First-principles data

[PET-OMAD-S (machine-learned potential)] GaIrLi2 (F-43m, cubic), Si substituting for Ga, 1 in 8: substitution energy = -0.73 eV
[PET-OMat-S (machine-learned potential)] CdMg2Se4Sn (P4/mmm, tetragonal), In substituting for Cd, 1 in 4: substitution energy = 0.22 eV